Simulation summary

* a single Cu adatom on Cu(111) under 1.5% of biaxial tension: r²SCAN+rVV10 (remark: not checked against measurements) hopping barrier along the easiest diffusion direction 0.063 eV